DFT results

At the RPBE ΔSCF on r2SCAN+rVV10 geometries level, a surface Co atom (bonded to 9 Co, and to F of the adsorbate; 0.1 Å above the adsorbate-free surface's top heavy atom; one of 3 alike) beside adsorbed atomic F on bare Co(0001) surface (coverage 1.19 per nm²) (remark: its lab check passed, but had no case like this; its calibration, in a metal, may not carry over; about the mean of a spin-split line) shows a binding energy of the Co 2p3/2 photoemission line (zero at the Fermi level, calibrated using one measured line) of 778.11 eV.